Calculated properties

- L21 MgNi2Sb, Pb on the Sb site, 1/8 substitution: r2SCAN density of states within about 0.4 eV of the Fermi level 0.440 states/eV per atom
- VSnS2Se2 in P2/m: PBEsol+DMFT largest lasting moment of a d shell in the paramagnet 0.801 μB, largest instantaneous moment of a d shell 1.919 μB, mass enhancement of the quasiparticles 1.614
- Y2MnS4 in Cmc21, As on the S site (site 4 of 4), 1/16 substitution: MACE-MPA-0 (machine-learned potential) (remark: not the ground state) substitution energy 2.18 eV
- LiZn2GaSe4 in I-42m, Ti on the Ga site, 1/4 substitution: PBEsol net spin moment of the cell 1 μB, largest spin moment on one atom 0.778 μB
- Ni3In4 in C2/m, (001) surface, 14.7 Å film: BLYP density of states within about 0.2 eV of the Fermi level 0.562 states/eV per atom
- Pb3CdSeTe3 in Amm2: HSE06 formation energy -0.48 eV per atom
- Ba8Sr6Ir in R-3, neutral missing Sr atom, relative to the pure elements, supercell of 30 atoms: MACE-MPA-0 (machine-learned potential) formation energy 0.76 eV
- RhPd2Cu5 in I4/mmm, (100) surface, 9.5 Å film: PBEsol work function 5.04 eV
- V4Fe5Al in P4/mmm, (101) surface, 11.1 Å film: r2SCAN+rVV10 (remark: doubtful: it includes the strain energy of another functional's geometry) surface energy 3.19 J/m²
- Cu4Ga3AlO8 in P2/m, Ag on the Cu site (site 1 of 2), 1/8 substitution: r2SCAN substitution energy 0.58 eV
- α-V2O5 in Pmmn, Al substituting for V, 1 in 8: r2SCAN lattice constant a 3.524 Å, lattice constant b 11.63 Å, lattice constant c 4.206 Å, mean distance from the doped site to its 5 nearest neighbours 1.865 Å, change in volume per atom -3.370 %
- Ti2SiGe3 in C2: r2SCAN density 6.151 g/cm³, mean distance to the nearest neighbour 2.598 Å, lattice constant a 4.975 Å, lattice constant b 8.535 Å, lattice constant c 5.004 Å, β of the conventional cell 119.7 °
- GaAl2As2Sb in Imm2, (010) face, 12.4 Å slab: HSE06 computed band gap 1.21 eV
- PtAgO2 in C2/m, (010) face, 7.7 Å slab: PBEsol surface energy 1.71 J/m²
- L12 PtNi3 in Pm-3m, Mg substituting for Pt, 1 in 8: OFR2 (remark: doubtful: it includes the strain energy of another functional's geometry) substitution energy 0.06 eV
- potassium μ-oxo-bis(pentachlororuthenate(IV)) in I4/mmm, Ca on the K site (12-fold site), 12.5% Ca-doped: HSE06 net spin moment of the cell 1 μB, largest spin moment on one atom 1.029 μB
- Sr3Ni3Ga4 in R3m, (11-20) face, 15.4 Å slab: PBEsol surface energy 1.10 J/m²
- FePd3 in P63/mmc, Cu on the Fe site, 1/6 substitution: r2SCAN+rVV10 (remark: doubtful: it includes the strain energy of another functional's geometry) substitution energy 0.48 eV
- B2S2O9 in C2, 2D slab, 2 layers thick: r2SCAN+D4 cleavage energy 0.21 J/m²
- Co2PtPd in P4/mmm, (110) surface, 3.7 Å film: PBEsol density of states within about 0.2 eV of the Fermi level 1.536 states/eV per atom, spin polarisation near the Fermi level -75.01 %, largest spin moment on one atom 2.057 μB
- TiMnAl2 in P4/mmm, (110) face, 5.9 Å slab: r2SCAN work function 4.38 eV
- Hf2S3Se in P21/m, 2D slab, 3 layers thick: HISS ionization potential 6.98 eV
- Li2ThTl2S4 in C2/m, neutral Li-on-Th antisite, 36-atom cell: DD-RSH-CAM computed gap between filled and empty levels 0.000 eV
- SrRu2IrGa4 in R-3m, Mn on the Ir site, 1/4 substitution: HSE12s (remark: doubtful) net spin moment of the cell 4.591 μB